CuSO4, V_Cu⁰ in a sheet, 24 atoms/cell; HSEsol; ionization energy 9.37 eV
SrRuFeO6 in P312, No. 149, (11-20) surface, 5.0 Å thick; PBEsol+SOC; ionization energy 5.59 eV
SnHgSe2 in R3m, sheet, 2 layers; rev-vdW-DF2 (remark: doubtful); ionization energy 4.58 eV
ordered In0.5Al0.5As0.25Sb0.75 in P1, No. 1, (010) surface, 4.4 Å thick; r2SCAN; ionization energy 5.27 eV
Sc2MoO6 in P42/mnm, No. 136, (001) surface, 4.6 Å thick; HSE06; ionization energy 5.25 eV
CaTlI3 in P21/m, sheet, 2 layers; HISS+SOC; ionization energy 6.50 eV
ordered Mg0.2Zn0.8S0.8Te0.2 in R3m, No. 160, (11-20) surface, 5.9 Å thick; r2SCAN; ionization energy 5.85 eV
SiSbSe3 in R-3, No. 148, freestanding sheet, layer count 1; HSE06+D3; ionization energy 5.77 eV
Mg5ZnO6 in P-4m2, (110) surface, 4.0 Å film; r2SCAN; ionization energy 4.68 eV
CsRbTlSb in Imm2, (100) surface, 9.2 Å film; HSE06; ionization energy 2.37 eV
MgPb2S2Se in P-3m1, No. 164, (10-10) surface, 14.0 Å thick; r²SCAN+rVV10; ionization energy 4.83 eV
BaAg2SiSe2Te2 in C2, No. 5, (100) surface, 7.3 Å thick; HISS; ionization energy 6.12 eV
Pb4SnSe5 in Immm, No. 71, (100) surface, 8.6 Å thick; GAM; ionization energy 4.34 eV
Li4ZnN2 in R-3m, No. 166, (11-20) surface, 9.0 Å thick; r2SCAN; ionization energy 4.02 eV
ZnMoF6, freestanding sheet; r²SCAN+rVV10; ionization energy 6.57 eV
Cu2HfS3 in P21/m, No. 11, (100) surface, 18.1 Å thick; r2SCAN; ionization energy 5.06 eV
Zn3SSeTe in Imm2, (100) surface, 10.1 Å film; HSEsol; ionization energy 5.86 eV
ordered AuBr0.5I0.5 in P42cm, No. 101, freestanding sheet, layer count 1; HISS (remark: doubtful); ionization energy 5.68 eV
BaAs2Te2Se6 in P-1, No. 2, (110) surface, 4.3 Å thick; HSEsol; ionization energy 5.10 eV
SrZn2As2 in I4/mmm, No. 139, (101) surface, 11.5 Å thick; PBEsol; ionization energy 4.52 eV
Cs2TlMnCl6, slab cut parallel to the (110) plane, roughly 8 angstroms thick, using the ordered phase's crystallographic axes; HSEsol (remark: doubtful: this k-mesh is coarse for a metal); ionization energy 6.82 eV
tetragonal HfO2, (101) surface, 5.8 Å thick; PBEsol; ionization energy 6.63 eV
ordered Mg0.5Zn0.5S in Pmc21, No. 26, (010) surface, 6.8 Å thick; sX-LDA; ionization energy 6.97 eV
GaAlSSe2 in Cc, (010) surface, 5.7 Å film; HSE06; ionization energy 6.54 eV